With r2SCAN meta-GGA, we obtain for Ar at an interstitial site in α-CaF2 a closest argon–fluorine distance, charge state 0 of 2.51 Å.